Calculated properties

| formula | space group | case | functional | remark | result |
|---|---|---|---|---|---|
| Ba<sub>2</sub>ZrTiO<sub>6</sub> | Pmm2, No. 25 | - | DFT-PBE | - | calculated smallest direct gap 2.725 eV |
| Ni<sub>2</sub>Cu<sub>3</sub> | C2/m, No. 12 | - | DFT (LDA) | doubtful: the average over energy may be far from the value at the Fermi level itself, and can even change the other way | density of states within about 0.2 eV of the Fermi level 0.825 states/eV per atom |
| MnP-type nickel monosilicide | Pnma, No. 62 | -1% (001) biaxial strain | DFT-PBE | - | density of states within about 0.2 eV of the Fermi level 0.299 states/eV per atom; energy relative to the unstrained cell 2.330 meV/atom; mean in-plane stress, positive in tension -2.847 GPa |
| β-NaFeO2-type magnesium silicon nitride | - | -1.2% axial strain in the [010] direction | PBE+D3(BJ) | - | volume 10.5 Å³ per atom |